[PBEsol] CdCu2O3 (Pmmn), cell parameters taken from SrCu2O3: mean density of states in a window of roughly ±0.4 eV centred on EF = 0.350 states/eV per atom
[LAK] Mo4Pd5Pt3 (C2): mean density of states in a window of roughly ±0.4 eV centred on EF = 0.606 states/eV per atom
[PBEsol] As4La3P2Y3 (C2), -1.5% uniaxial deformation along [010]: mean density of states in a window of roughly ±0.4 eV centred on EF = 0.168 states/eV per atom, total energy per atom referenced to zero strain = 1.906 meV atom⁻¹, σ (uniaxial, tension positive) = -1.570 GPa
[OFR2] Pd5TeV (P4/mmm): mean density of states in a window of roughly ±0.4 eV centred on EF = 0.797 states/eV per atom, highest spin magnetic moment among all atomic sites = 1.678 Bohr magnetons
[HSE06] Al6Co2PtRh2Ru (Pmm2): mean density of states in a window of roughly ±0.4 eV centred on EF = 0.233 states/eV per atom
[HSE06] Ti2Mn3Au (P63/mmc): mean density of states in a window of roughly ±0.4 eV centred on EF = 0.486 states/eV per atom
[PBEsol] Fe5B2Si (I4/mcm), at 12 GPa: mean density of states in a window of roughly ±0.4 eV centred on EF = 0.941 states/eV per atom, spin polarization around the Fermi energy = -38.37 %, highest spin magnetic moment among all atomic sites = 1.707 Bohr magnetons
[WC] K3NiO2 (P42/mnm): mean density of states in a window of roughly ±0.4 eV centred on EF = 0.469 states/eV per atom, spin polarization around the Fermi energy = -98.68 %, highest spin magnetic moment among all atomic sites = 0.777 Bohr magnetons
[optPBE-vdW] Ag2AuNi3Pd3Sn6 (R3), (10-10) in-plane biaxial strain of +2%, no out-of-plane cell relaxation: mean density of states in a window of roughly ±0.4 eV centred on EF = 0.390 states/eV per atom
[PBEsol] CrFe3Nb2 (P63/mmc), -1.2% uniaxial deformation along [0001]: mean density of states in a window of roughly ±0.4 eV centred on EF = 1.358 states/eV per atom, spin polarization around the Fermi energy = -11.02 %, highest spin magnetic moment among all atomic sites = 0.659 Bohr magnetons, total energy per atom referenced to zero strain = 1.619 meV atom⁻¹, σ (uniaxial, tension positive) = -3.211 GPa
[PBEsol] Pb2Sc6SnZn6 (C2/m): mean density of states in a window of roughly ±0.4 eV centred on EF = 0.742 states/eV per atom
[HSE06] Mn13Fe3 (Amm2), +2.4% biaxial strain in the (100) plane, other dimensions held: mean density of states in a window of roughly ±0.4 eV centred on EF = 0.429 states/eV per atom, spin polarization around the Fermi energy = -46.15 %, highest spin magnetic moment among all atomic sites = 3.643 Bohr magnetons